{"formula": "gas-phase reaction Ir(hfac)(CO)2 → Ir(hfac)(CO) + CO", "case": "hfac: hexafluoroacetylacetonato", "xc": "PBE0-D3(BJ)", "Ir-C distance to the leaving ligand in the reactant [Å]": 1.836, "total Wiberg-Mayer bond order to the leaving ligand": 1.14, "relaxed force constant of the bond that breaks [N/m]": 443, "Bader charge on the leaving ligand in the reactant [e]": -0.09, "electronic dissociation energy to unrelaxed fragments [kJ/mol]": 336}
{"formula": "gas-phase reaction Ir(acac)(CO)2 → Ir(acac)(CO) + CO", "case": "acac: acetylacetonato", "xc": "PBE0-D3(BJ)", "Ir-C distance to the leaving ligand in the reactant [Å]": 1.832, "total Wiberg-Mayer bond order to the leaving ligand": 1.16, "relaxed force constant of the bond that breaks [N/m]": 454, "Bader charge on the leaving ligand in the reactant [e]": -0.13, "electronic dissociation energy to unrelaxed fragments [kJ/mol]": 334}
{"formula": "gas-phase reaction IrCp(CO)(SMe2) → IrCp(SMe2) + CO", "xc": "PBE0-D3(BJ)", "Ir-C distance to the leaving ligand in the reactant [Å]": 1.809, "total Wiberg-Mayer bond order to the leaving ligand": 1.33, "relaxed force constant of the bond that breaks [N/m]": 494, "Bader charge on the leaving ligand in the reactant [e]": -0.31, "electronic dissociation energy to unrelaxed fragments [kJ/mol]": 367}
{"formula": "gas-phase reaction Ir(iPr-amd)(CO)2 → Ir(iPr-amd)(CO) + CO", "case": "iPr-amd: N,N'-diisopropylacetamidinato", "xc": "PBE0-D3(BJ)", "Ir-C distance to the leaving ligand in the reactant [Å]": 1.840, "total Wiberg-Mayer bond order to the leaving ligand": 1.14, "relaxed force constant of the bond that breaks [N/m]": 437, "Bader charge on the leaving ligand in the reactant [e]": -0.18, "electronic dissociation energy to unrelaxed fragments [kJ/mol]": 328}
{"formula": "the gas-phase reaction IrCp(CO)(PEt3) → IrCp(PEt3) + CO", "xc": "PBE0-D3(BJ)", "Ir-C distance to the leaving ligand in the reactant [Å]": 1.810, "total Wiberg-Mayer bond order to the leaving ligand": 1.31, "relaxed force constant of the bond that breaks [N/m]": 502, "Bader charge on the leaving ligand in the reactant [e]": -0.32, "electronic dissociation energy to unrelaxed fragments [kJ/mol]": 353}
{"formula": "the gas-phase reaction IrCp(CO)(py) → IrCp(py) + CO", "case": "py: pyridine", "xc": "PBE0-D3(BJ)", "Ir-C distance to the leaving ligand in the reactant [Å]": 1.810, "total Wiberg-Mayer bond order to the leaving ligand": 1.33, "relaxed force constant of the bond that breaks [N/m]": 479, "Bader charge on the leaving ligand in the reactant [e]": -0.30, "electronic dissociation energy to unrelaxed fragments [kJ/mol]": 355}